SrMgH4(010) (space group Cmc21), t_film = 19.9 Å
functional: r2SCAN meta-GGA
calculated band gap: 3.28 eV